Computed values

Task: estimate the HSE06 result for a neutral missing Cr atom in Cr₄WTa (F4̄3m, #216) (24-atom cell, chemical potentials of the pure elements) (remark: doubtful: it includes the strain energy of another functional's geometry).
Answer: formation energy 1.40 eV

Task: estimate the PBEsol result for a neutral Cd-on-Mg antisite in ordered Mg₀.₂₅Cd₀.₅Zn₀.₂₅O (P2/m, #10) (32-atom cell, chemical potentials of the pure elements).
Answer: formation energy 3.54 eV

Q: What does r2SCAN give for a neutral missing Hg atom (site 2 of 4) in ordered Cd₀.₁₂₅Hg₀.₅Zn₀.₃₇₅S (P3m1, #156) (48-atom cell, chemical potentials of the pure elements)?
A: The formation energy is 2.33 eV.

Task: estimate the PBEsol result for a neutral missing N atom (site 2 of 4) in ordered Ga₀.₅Al₂.₅N₂P (P3m1, #156) (36-atom cell, chemical potentials of the pure elements).
Answer: formation energy 5.00 eV

Q: What does HSE06 give for a neutral Sn-on-Pd antisite in Sn₂Cu₄AgPd (Pm, #6) (32-atom cell, chemical potentials of the pure elements) (remark: doubtful: it includes the strain energy of another functional's geometry)?
A: The formation energy is 2.42 eV.

Task: estimate the r2SCAN result for neutral interstitial As in HfAsO₄F (C2/m, #12) (28-atom cell, chemical potentials of the pure elements).
Answer: formation energy 2.54 eV

Q: What does HSE06 give for a neutral missing N atom (site 6 of 8) in Al₄Sc₃YN₈ (Cm, #8) (48-atom cell, chemical potentials of the pure elements) (remark: doubtful: it includes the strain energy of another functional's geometry)?
A: The formation energy is 4.40 eV.

Task: estimate the r2SCAN result for a neutral missing Ga atom (12-fold site) in Ga₁₁PdCa (P1̄, #2) (26-atom cell, chemical potentials of the pure elements) (remark: doubtful).
Answer: formation energy -0.18 eV